- a-InZnO (In:Zn = 5:1), O atom (neighbours Zn at 2.00 Å (which has 4 O), In at 2.14 Å (5 O), In at 2.19 Å (5 O), In at 2.23 Å (7 O)), no defects, quench #3: HSE06 ΔSCF on r2SCAN geometries (remark: not checked against measurements; a learned potential made the glass) O 1s chemical shift in binding energy, referenced to the average of all O sites in the defect-free film -0.11 eV
- EtSH adsorbed on hydroxylated α-Al2O3(0001), with 5.1 terminal OH and 5.1 bridging OH per nm², adsorbed without dissociation, 0.73/nm²: r2SCAN+rVV10 net Bader charge of the adsorbate 0.06 e, adsorption-induced vacuum level shift -0.38 eV
- H_Rh defect 3.7 Å below the Rh(100) surface, H displaced to one side of the vacant site, energy includes forming the vacancy: rev-vdW-DF2 height h of H above the top atoms of the bare surface -4.45 Å, H offset from the lattice site 1.24 Å, nearest-neighbor H–Rh distance 1.83 Å, AIM atomic charge q_H -0.07 e, largest host-lattice atomic displacement u_max 0.07 Å
- SnO2 (rutile, P4₂/mnm, clean (110) surface), reaction Sn(dmae)2* + Hdmae(g) → Sn(dmae)3* + H* (on O) (dmae = 2-dimethylaminoethoxide) at a top Sn atom (originally bonded to 5 O), 1.29 nm^2 surface supercell: HSE06-D3(BJ)//r2SCAN+rVV10 (remark: not checked against measurements; a state may be metastable; crowded by its periodic images; sensitive to the slab's thickness; the last uptake includes an O atom's return to its site) ΔE of ligand uptake -2.07 eV
- interstitial Zn in amorphous WO3, EF at midgap: HSE06 on r2SCAN geometries (remark: not checked against measurements; a learned potential made the glass) stable charge state q 2 e
- β-Si3N4(0001) covered with NH2 (6.0 nm⁻²) and NH (6.0 nm⁻²), band of the Mo-N stretch of N bonded to Mo and Si (mixed with the Si-N stretch of N bonded to Mo and Si; twist of NH2 bonded to two Si; one mode per cell) at the reacting site after the step N-H* + MoF6 → N-MoF5* + HF, supercell cross-section 1.5 nm²: r2SCAN+rVV10 (remark: not checked against measurements; other bonds also changed, which the equation doesn't show; the product may have lower forms) IR intensity per cell from the dynamic dipole normal to the surface 200 km/mol
- aluminium nitride, Ca incorporated on the Al sublattice adjacent to B incorporated on the Al sublattice, charge -1, Cs symmetry, local vibrational mode: the 3rd highest of 3, mostly of atoms other than the defect's B, in a phonon gap: r2SCAN meta-GGA mode kinetic energy fraction on N at 1.57 Å from the defect B atom (higher value of 2 such neighbors) 0.33, KE(N)/KE(mode) for N at 1.57 Å from defect B (lower ratio of 2 such atoms) 0.23, normalized kinetic energy distribution (KED) weight in the mode for a neighboring N atom 1.45 Å away from the defect's B 0.02
- a single Pt adatom on bare Ge(100), with buckled dimers (p(2×2)): HSE06+D3(BJ)//r2SCAN+rVV10 (remark: the same calculation in r2SCAN+rVV10 missed its lab check on metal adatoms; the adatom is metastable, as it's lower once it enters or rearranges the surface) energy change on adsorbing an isolated atom on the surface (negative if bound) -4.709 eV
- sphalerite-type GaN with Mg and W occupying 25% and 8.33% of the cation sublattice, respectively, 0 GPa, Ga32Mg12W4N48 quasirandom supercell, single configuration: HSE06 on r2SCAN+rVV10 geometries (remark: not checked against measurements) VBO vs. wurtzite phase, anion-site alignment -0.42 eV, LUMO level relative to the wurtzite phase's LUMO, aligned at the anions 0.20 eV
- SiC (F-43m), recoiling C atom, bonded to 4 Si, 184-atom cell at 0 K, kicked along [-0.2 -1 -0.57], 29° from pointing at a bonded neighbour, on a line that passes 0.9 Å from the Si atom 1.6 Å ahead, one trajectory after a recoil of 35.7 eV: r2SCAN molecular dynamics potential energy relative to the perfect crystal at 24.54 fs 21.67 eV, potential energy relative to the perfect crystal at 36.86 fs 26.23 eV, potential energy relative to the perfect crystal at 56.19 fs 27.11 eV, potential energy relative to the perfect crystal at 80.79 fs 23.86 eV, potential energy relative to the perfect crystal at 121.63 fs 21.33 eV, potential energy relative to the perfect crystal at 181.05 fs 20.46 eV
- Co in place of Sc at the Al3Sc(111)/2L graphene coincidence interface, 1 solute per 0.87 nm², 3:16 surface-cell coincidence, twist 30°, graphene strain 1.8% and 1.8%: RPBE+D4 (remark: not checked against measurements; an idealized interface, with no sites tried inside the graphene) segregation energy at the most stable site, relative to a substitutional site in bulk Al3Sc (negative = favorable segregation) -0.47 eV
- diamond (carbon), substitutional O atom adjacent to a substitutional O atom, charge +1, spin 1/2, about Cs symmetry, nucleus: O with 2 C at 1.40 Å, part of the defect, 2.03 Å from the atom with the most spin: DD-PBE0 on HSE06 geometries ¹⁷O isotropic hyperfine coupling constant -215 MHz, axial component of the ¹⁷O hyperfine tensor, (A∥ − A_iso)/2 -14.9 MHz, ¹⁷O CQ -12.4 MHz, ∫(ρ↑ − ρ↓) dV over the atom's Voronoi cell 0.103 electrons
- Co_Al substitutional defect at the coincidence-site interface of RuAl(110) and cubic (3C) SiC(111) with Si termination, 1.64 nm² of interface per solute atom, surface cell ratio 13:20, relative rotation 16.1°, residual SiC strain 0.8% / -1.3%: DFT (PBEsol) (remark: not checked against measurements; an idealized interface, with no sites tried inside the SiC) segregation energy at the most stable site, relative to a substitutional site in bulk RuAl (negative = favorable segregation) -0.83 eV
- atomic N adsorbed on GaAs(110), with one OH on each top Ga and one H on each top As, coverage 0.74 per nm²: rev-vdW-DF2//r2SCAN+rVV10 (remark: not checked against measurements; the surface is metastable, as it has a lower form; at best metastable, as a reacted form is lower in r2SCAN+rVV10; a bond of the surface opens) adsorption energy, negative when adsorption is favourable -3.57 eV, adsorption energy using one-half the total energy of free N2 as the zero 1.59 eV
- HF/Si(111)-(2×2) (adatoms plus rest atoms) at 7.8 HF nm⁻², from the clean surface, removal of one surface atom as SiF3(g), 1.53 nm^2 surface supercell: HSE06//r2SCAN+rVV10 (remark: not checked against measurements; a rebuilt layer, which a real surface needn't reach; an upper bound) removal energy at the easiest site found, with any ligands taken from the surface 2.71 eV
- alpha-quartz SiO2 (P3221), Tc on Si's site, charge 0, spin 1/2, about C2 symmetry, nucleus: O with 1 Si at 1.62 Å and 1 Tc at 1.85 Å, 1.85 Å from the atom with the most spin, mean of 2 alike: r2SCAN on HSE06 geometries (remark: the ground state is unsure) ¹⁷O CQ -4.06 MHz, ∫(ρ↑ − ρ↓) dV over the atom's Voronoi cell 0.064 electrons